reaction Ni(acac)* → Ni* + acac* on Al/Ni-terminated NiAl(110) precovered with 12.8 Al per nm², 0.94 nm² cell, acac: acetylacetonate
functional: rev-vdW-DF2
Ni-C distance in the transition state (breaking bond): 2.67 Å
magnitude of the transition state's imaginary frequency (rigid slab): 116 cm-1
zero-point correction to the forward barrier: -0.02 eV